Ga₃SbTe₂ (space group P3m1) / an independent-particle absorption spectrum (r2SCAN+rVV10, shifted to HSE06's gap) / birefringence Δn at 589 nm 0.292 / refractive index at 589 nm 3.88 / theoretical absorption onset relative to the band gap 0.17 eV